Computed values

(201̄)-oriented TiKPSe₅ surface [C2/m, monoclinic]
functional: r²SCAN+rVV10
surface energy γ: 0.16 J m⁻²

GaCr₂C [P6₃/mmc, hexagonal]
functional: r²SCAN
D_calc: 6.50 g/cm^3
formation energy with respect to competing phases: -36 meV atom⁻¹
cohesive energy per atom: 4.46 eV atom⁻¹
density of states at the Fermi level: 0.37 per eV per atom
observed: density 6.81 g/cm³ (theoretical density from lattice parameters)

Al₄CON₂ [I4̄2m, tetragonal]
functional: HSE06
calculated E_gap: 3.02 eV

Bi₂La₂Ca [P4/mbm, tetragonal]
functional: r²SCAN
remark: only rough, in a semimetal
median-to-maximum ratio of the plasma frequencies along the three principal axes: 1

LiMg3Ga3 [Cmcm], (131) surface
functional: r²SCAN
surface energy γ: 0.73 J m⁻²

Pd7Zn [Fm-3m]
functional: r²SCAN
formation energy: -0.18 eV atom⁻¹

Zr3TiO8 [I-42m], (100) surface
functional: r²SCAN+rVV10
surface energy γ: 1.76 J m⁻²

YHf3N4 [R-3m]
functional: r²SCAN
rms Fermi velocity: 9.08 10⁵ m/s
plasma energy along the a direction: 7.11 eV
ω_p (E ∥ b): 7.11 eV
intraband plasma frequency for c-axis polarisation: 6.49 eV

Ni₅SiB [P4/mmm, tetragonal]
functional: r²SCAN
cell volume per atom: 9.9 Å³/atom

GdIr2Si2 [P4/nmm]
functional: r²SCAN+rVV10
max. atomic moment: 7.09 μB
μ_0M: 0.00 T
abs(P(E_F)): 0.00 %
energetic preference for ferromagnetism over the lowest-lying alternative ordering: -9 meV per magnetic atom

CaLaFeMoO6 [P21]
functional: r²SCAN+U
formation energy: -2.73 eV atom⁻¹

Fe₂ErGe₂ [I4/mmm, tetragonal]
functional: r²SCAN
remark: 4f moments left out
max. atomic moment: 2.75 μB
μ_0M: 0.75 T
abs(P(E_F)): 3 %
energetic preference for ferromagnetism over the lowest-lying alternative ordering: 35 meV per magnetic atom

CsTlSiSe3 [C2/m]
functional: r²SCAN+rVV10, averaged at 300 K
mean hole effective mass m_h*: 1.65 m_e

HgMg₁₄CuO₁₆ [Pmmm, orthorhombic]
functional: r²SCAN+U
formation energy: -2.68 eV atom⁻¹

GaCo₂U [P2₁/m, monoclinic]
functional: r²SCAN
max. atomic moment: 1.21 μB
μ_0M: 0.00 T
abs(P(E_F)): 0.00 %

Hf2ZnN [Cmcm], (150) surface
functional: r²SCAN+rVV10
E_vac − E_F: 3.65 eV